Hf3Co2Au3 (P-62m, hexagonal), Pt incorporated on the Au sublattice, on 1 of 9 sublattice sites | GGA-PBEsol | substitution energy -0.81 eV
NiTe (R3m, rhombohedral), S incorporated on the Te sublattice, on 1 of 15 sublattice sites | GGA-PBEsol | substitution energy -0.08 eV
stannite Cu2HgSiTe4 (I-42m, tetragonal), Se incorporated on the Te sublattice, on 1 of 16 sublattice sites | HSE (remark: doubtful: it includes the strain energy of another functional's geometry) | substitution energy -0.26 eV
orthorhombic LaTiO3 (Pnma), Br substituting for O (4-fold site), 1 in 24 | r²SCAN | substitution energy 6.90 eV
W3VS7Se (P3m1, trigonal), Te incorporated on the Se sublattice, on 1 of 4 sublattice sites | rVV10 | substitution energy 0.98 eV
Ta3Al2C (P4_132, cubic), Hf incorporated on the Ta sublattice, on 1 of 12 sublattice sites | r²SCAN+rVV10 (remark: doubtful: it includes the strain energy of another functional's geometry) | substitution energy -0.23 eV
MnFe6Ga (P-6m2), Au substituting for Fe (site 2 of 2), 1 in 18 | MACE-MPA-0 (machine-learned potential) | substitution energy 0.60 eV
Pt9CuZn2 (P4/mmm), Ga substituting for Zn, 1 in 8 | r²SCAN+SOC (remark: doubtful: it includes the strain energy of another functional's geometry) | substitution energy -0.18 eV
TiSiC2 (R3m, rhombohedral), Hf incorporated on the Ti sublattice (site 2 of 2), on 1 of 8 sublattice sites | PET-OMat-S+D3(BJ) (machine-learned potential) | substitution energy 0.02 eV
HfRhPtAl (I-4m2), Si substituting for Al, 1 in 8 | HSE | substitution energy 1.09 eV
Hf2ZrTaS8 (Cm, monoclinic), Se incorporated on the S sublattice (site 6 of 8), on 1 of 16 sublattice sites | HSE06+D3(BJ) | substitution energy 0.51 eV
VTa4NbC6 (P3m1), Mn substituting for V, 1 in 4 | AM05 (remark: doubtful: it includes the strain energy of another functional's geometry) | substitution energy 2.05 eV
Cd2ZnSeTe2 (P3m1, trigonal), S incorporated on the Te sublattice (site 3 of 4), on 1 of 16 sublattice sites | HSE (remark: doubtful: it includes the strain energy of another functional's geometry) | substitution energy -0.39 eV
BaCuAs (P2_13, cubic), K incorporated on the Ba sublattice, on 1 of 16 sublattice sites | r²SCAN | substitution energy 1.60 eV
TiTaV2Ge2 (P4mm), Pb substituting for Ta, 1 in 4 | r²SCAN+SOC | substitution energy 4.39 eV
PtPd5As (P4/mmm, tetragonal), Al incorporated on the As sublattice, on 1 of 4 sublattice sites | r²SCAN+SOC (remark: doubtful: it includes the strain energy of another functional's geometry) | substitution energy -0.79 eV
BaTiV2O8 (P-3m1), Br substituting for O (1-fold site), 1 in 24 | mBEEF (remark: doubtful: it includes the strain energy of another functional's geometry) | substitution energy 2.34 eV
CaTlI3, Pb incorporated on the Tl sublattice in a sheet, on 1 of 6 sublattice sites | GGA-PBEsol | substitution energy 1.44 eV
CaCr2HfO6 (R3, rhombohedral), Sn incorporated on the Cr sublattice (site 1 of 2), on 1 of 8 sublattice sites | HSE (remark: doubtful: it includes the strain energy of another functional's geometry) | substitution energy 4.08 eV
BiSeO3Cl (P212121), Al substituting for Se, 1 in 4 | r²SCAN+D3(BJ) (remark: doubtful: it includes the strain energy of another functional's geometry) | substitution energy -2.42 eV
Sr2Bi2O5 (Pnma, orthorhombic), Si incorporated on the Bi sublattice (site 2 of 2), on 1 of 8 sublattice sites | GGA-PBEsol (remark: doubtful) | substitution energy -2.66 eV
SnS2 (I4_1/amd, tetragonal), Re incorporated on the Sn sublattice, on 1 of 8 sublattice sites | r²SCAN | substitution energy 0.53 eV
In2GaAs2Sb (I-4m2, tetragonal), Pb incorporated on the In sublattice, on 1 of 10 sublattice sites | GGA-PBEsol | substitution energy 1.04 eV
In3AlPAs3 (Pm, monoclinic), Pb incorporated on the Al sublattice, on 1 of 4 sublattice sites | GGA-PBEsol (remark: doubtful) | substitution energy 1.48 eV
Nb3MnSe6 (P6_322, hexagonal), I incorporated on the Se sublattice, on 1 of 24 sublattice sites | r²SCAN+rVV10 (remark: doubtful: it includes the strain energy of another functional's geometry) | substitution energy 0.67 eV
Li2O (Fm-3m), Ni substituting for Li, 1 in 32 | r²SCAN+rVV10 (remark: doubtful: the run may have ended in a false, metastable or unconverged electronic or spin state) | substitution energy 4.37 eV
Ba4CaAl5Sn (P-6m2), Pb substituting for Sn, 1 in 4 | PET-MAD-S 1.6 (machine-learned potential) | substitution energy 0.09 eV
TiV (P4/nmm, tetragonal), Zr incorporated on the Ti sublattice, on 1 of 16 sublattice sites | PET-OMAD-S (machine-learned potential) | substitution energy 0.17 eV
Ge13SiC2 (P1, triclinic), Pb incorporated on the Ge sublattice (site 2 of 13), on 1 of 26 sublattice sites | HSE | substitution energy 0.37 eV
MnPt4PdAs (P4/mmm, tetragonal), Re incorporated on the Mn sublattice, on 1 of 4 sublattice sites | MACE-MPA-0 (machine-learned potential) | substitution energy 1.63 eV
cubic double perovskite Sr2AlNbO6, In incorporated on the Sr sublattice, on 1 of 8 sublattice sites | r²SCAN | substitution energy 6.10 eV
Cu2GeS3 (Imm2, orthorhombic), N incorporated on the S sublattice (next to 3 Cu and 1 Ge), on 1 of 15 sublattice sites | GGA-PBEsol | substitution energy 1.73 eV